DFT results

MnSn₄Te₄Se in I4; r2SCAN (remark: doubtful: the gap is so narrow that the bands may be inverted); hole conductivity effective mass (directional harmonic mean) 0.118 mₑ
CsRbBr2F2 in I4mm; optB88-vdW; hole conductivity effective mass (directional harmonic mean) 2.592 mₑ
LiZnCl3 in Cmc21, sheet, 2 layers; rVV10; hole conductivity effective mass (directional harmonic mean) 4.469 mₑ
Mo₃Te₂Se₄ in Cm; r2SCAN+D3(BJ); hole conductivity effective mass (directional harmonic mean) 1.045 mₑ
Sc₂CF₂ in P-3m1; r2SCAN+rVV10 (remark: doubtful); hole conductivity effective mass (directional harmonic mean) 1.094 mₑ
Nb₄Fe₂NiPtSn₄ in I-4; r2SCAN; hole conductivity effective mass (directional harmonic mean) 1.108 mₑ; polycrystalline shear modulus in the Voigt-Reuss-Hill approximation 75.89 GPa; E_Hill 197.7 GPa; mixing enthalpy with respect to I-42d Nb₂FePtSn₂ and I-42d Nb₂FeNiSn₂ 6.072 meV/atom; Poisson's ratio (Voigt–Reuss–Hill average) 0.302; polycrystalline longitudinal elastic wave velocity vl 5.401 km s⁻¹
CsSrSb in P4/nmm; r2SCAN; hole conductivity effective mass (directional harmonic mean) 1.097 mₑ; polycrystalline shear modulus in the Voigt-Reuss-Hill approximation 7.36 GPa; E_Hill 19.16 GPa; C11 31.67 GPa; C12 4.80 GPa; C13 11.52 GPa
BaZnTiSe₄ in P4/nbm; GLLB-SC; hole conductivity effective mass (directional harmonic mean) 0.798 mₑ
In₂Se₃S₂ in Cm; r2SCAN+D3(BJ); hole conductivity effective mass (directional harmonic mean) 0.400 mₑ
LaAgS2O8 in P-3m1; r2SCAN (remark: doubtful); hole conductivity effective mass (directional harmonic mean) 4.561 mₑ
K₄Pt₂TeSe₃ in Cm; MS-PBEl (remark: doubtful); hole conductivity effective mass (directional harmonic mean) 1.730 mₑ
Cs3TlK4S4 in Pm; PBEsol (remark: doubtful); hole conductivity effective mass (directional harmonic mean) 1.783 mₑ